Simulation summary

bare TiN(100), ZrCl4 adsorbed on a full inhibitor layer of butanethiol (bound by BuSH → C4H9S* + ½ H2; 5.6 per nm²), 1.78 nm² cell, gas at 10 Pa
functional: transition-state theory on rev-vdW-DF2//r²SCAN+rVV10
remark: not checked against measurements; the reference layer relaxed to a lower form; with estimated vibrations
log10(θ) at adsorption-desorption equilibrium for the intact molecule, 250 °C, reactions ignored: -10.5

methylated amorphous SiO₂ with 2.8 Si-CH₃/nm² and 1.4 OH/nm² (model of SiOCH), tetrakis(ethylmethylamido)hafnium adsorbed, 1.45 nm² supercell, gas pressure 10 Pa
functional: transition-state theory on HSE06-D3(BJ)//r²SCAN+rVV10
remark: not checked against measurements; one patch of a glass that a learned potential made; the slab may have a lower form
log10(θ) at adsorption-desorption equilibrium for the intact molecule, 250 °C, reactions ignored: -5.8

bare (110) face of tungsten, dichlorobis(cyclopentadienyl)hafnium adsorbed on a full inhibitor layer of aniline (bound by aniline → C6H6N* + ½ H2; 2.0 per nm²), 1.48 nm² supercell, gas pressure 10 Pa
functional: transition-state theory on optB88-vdW//r²SCAN+rVV10
remark: not checked against measurements; with estimated vibrations
log10(θ) at adsorption-desorption equilibrium for the intact molecule, 250 °C, reactions ignored: -3.8

amorphous HfO2 with 6.7 OH per nm², tetrakis(dimethylamido)hafnium adsorbed on a full inhibitor layer of trimethoxy(phenyl)silane (bound by SiPh(OMe)3 + H* → SiC8H11O2* + CH4O; 2.5 per nm²), 1.19 nm² cell, gas at 10 Pa
functional: transition-state theory on HSE06-D3(BJ)//r²SCAN+rVV10
remark: not checked against measurements; one patch of a glass that a learned potential made; with estimated vibrations
log10(θ) at adsorption-desorption equilibrium for the intact molecule, 250 °C, reactions ignored: -7.7

amorphous Al₂O₃ with 7.2×10¹⁴ OH/cm², bis(ethylbenzene)molybdenum adsorbed on a full inhibitor layer of aniline (bound by aniline + OH* → C6H6N* + H2O; 4.5 per nm²), less one molecule per cell,, 1.11 nm² supercell, gas pressure 10 Pa
functional: transition-state theory on optB88-vdW//r²SCAN+rVV10
remark: not checked against measurements; one patch of a glass that a learned potential made; the slab has a lower form; with estimated vibrations
log10(θ) at adsorption-desorption equilibrium for the intact molecule, 250 °C, reactions ignored: -4.2

bare Mo(110), trimethylindium adsorbed on a full inhibitor layer of aniline (bound by aniline → C6H6N* + ½ H2; 2.6 per nm²), 1.54 nm² cell, gas at 10 Pa
functional: transition-state theory on optB88-vdW//r²SCAN+rVV10
remark: not checked against measurements; its electronic state is in doubt; with estimated vibrations
log10(θ) at adsorption-desorption equilibrium for the intact molecule, 250 °C, reactions ignored: -5.1

β-Si3N4(0001) with 6.0 OH and 6.0 NH per nm², carrying the product of O-H* + MoOF4 → O-MoOF3* + HF, H2 adsorbed, 1.50 nm² supercell, gas pressure 10 Pa
functional: transition-state theory on r²SCAN+rVV10
remark: not checked against measurements; the precursor's own reaction is doubtful; the slab has a lower form
log10(θ) at adsorption-desorption equilibrium for the intact molecule, 250 °C, reactions ignored: -8.1

bare (0001) face of ruthenium, hexamethyldisilazane adsorbed, 1.01 nm² supercell, gas pressure 10 Pa
functional: transition-state theory on r²SCAN+rVV10
log10(θ) at adsorption-desorption equilibrium for the intact molecule, 250 °C, reactions ignored: -3.3

bare Cu(111), HfCl4 adsorbed on a full inhibitor layer of acetic acid (bound by AcOH → C2H3O2* + ½ H2; 6.7 per nm²), less one molecule per cell,, 1.48 nm² cell, gas at 10 Pa
functional: transition-state theory on rev-vdW-DF2//r²SCAN+rVV10
remark: not checked against measurements; the inhibitors move aside, over an unknown barrier; with estimated vibrations
log10(θ) at adsorption-desorption equilibrium for the intact molecule, 250 °C, reactions ignored: 0.0

Si0.5Ge0.5(100), with OH on each dimer's Si and H on its Ge, on alternate sides of the row, aniline adsorbed, 1.22 nm² supercell, gas pressure 10 Pa
functional: transition-state theory on rev-vdW-DF2//r²SCAN+rVV10
remark: not checked against measurements; one random arrangement of the alloy
log10(θ) at adsorption-desorption equilibrium for the intact molecule, 250 °C, reactions ignored: -7.3

bare Co(0001), bis(ethylcyclopentadienyl)ruthenium adsorbed on a full inhibitor layer of butanethiol (bound by BuSH → C4H9S* + ½ H2; 6.1 per nm²), 1.47 nm² cell, gas at 10 Pa
functional: transition-state theory on rev-vdW-DF2//r²SCAN+rVV10
remark: not checked against measurements; with estimated vibrations
log10(θ) at adsorption-desorption equilibrium for the intact molecule, 250 °C, reactions ignored: -10.9